Calculated properties

According to r2SCAN, Rh7Al [Fm-3m] has a unit cell dimension a of 7.588 Å.
At the r2SCAN level, ordered Ge0.5Si6.5C [Cm, no. 8] shows a unit cell dimension a of 12.78 Å, a unit-cell parameter b of 7.313 Å and a length of lattice vector c of 6.384 Å.
At the r2SCAN level, W substituting for Ti (site 3 of 3) in Ti3NbHfC5 [R3m, no. 160] (1 in 12) shows a unit cell dimension a of 3.134 Å, a length of lattice vector c of 38.23 Å, a mean dopant-site bond length (CN = 6) of 2.179 Å and a relative change in mean atomic volume of -0.062 %.
At the r2SCAN+D3(BJ) level, Sb substituting for Se (site 2 of 3) in Nb2PdSe6 [C2/m, no. 12] (1 in 30) shows a unit cell dimension a of 12.60 Å, a unit-cell parameter b of 3.369 Å, a length of lattice vector c of 10.53 Å, a mean dopant-site bond length (CN = 3) of 2.775 Å and a relative change in mean atomic volume of 0.453 %.
According to r2SCAN+D3(BJ), Bi substituting for Cd in Hg5CdS6 [P1, no. 1] (1 in 4) has a unit cell dimension a of 4.161 Å, a unit-cell parameter b of 6.965 Å, a length of lattice vector c of 10.29 Å, a mean dopant-site bond length (CN = 4) of 2.747 Å and a relative change in mean atomic volume of -0.281 %.
According to r2SCAN, I substituting for Te in Pb2SnSe2Te [P-3m1] (1 in 4) has a unit cell dimension a of 4.455 Å, a length of lattice vector c of 10.75 Å, a mean dopant-site bond length (CN = 6) of 3.369 Å and a relative change in mean atomic volume of 1.099 %.
At the r2SCAN level, Sr9In3O2 [P-3m1] shows a unit cell dimension a of 7.484 Å and a length of lattice vector c of 9.160 Å.
At the PBEsol level, Pb substituting for In (next to 4 In and 2 Se) in In2Se [C2/m, no. 12] (1 in 16) shows a unit cell dimension a of 11.87 Å, a unit-cell parameter b of 4.376 Å, a length of lattice vector c of 7.919 Å, a mean dopant-site bond length (CN = 6) of 3.169 Å and a relative change in mean atomic volume of 0.023 %.
At the r2SCAN level, In substituting for Ge (site 4 of 5) in Ge5C [P-3m1, no. 164] (1 in 40) shows a unit cell dimension a of 3.783 Å, a length of lattice vector c of 18.78 Å and a relative change in mean atomic volume of 1.137 %.
According to r2SCAN+D3(BJ), Bi substituting for Sb in SbAsS3 [Pnma, no. 62] (1 in 8) (remark: doubtful: the cells may differ in a second way, such as a distortion that only some of them made, so their differences needn't come from the stated change) has a unit cell dimension a of 11.31 Å, a unit-cell parameter b of 3.739 Å, a length of lattice vector c of 11.23 Å and a relative change in mean atomic volume of 0.850 %.
At the r2SCAN level, Ga9Hf2Sc [P4/mmm, no. 123] shows a unit cell dimension a of 4.073 Å and a length of lattice vector c of 12.15 Å.
At the r2SCAN level, MgSiO3 post-perovskite shows a unit cell dimension a of 2.685 Å, a unit-cell parameter b of 9.093 Å and a length of lattice vector c of 6.656 Å.